- MnFe$_{2}$Co$_{3}$ (P4/mmm, tetragonal), (110) plane strained biaxially by -2.4%: hybrid DFT (HSE06) magnetic moment 2.35 μB/atom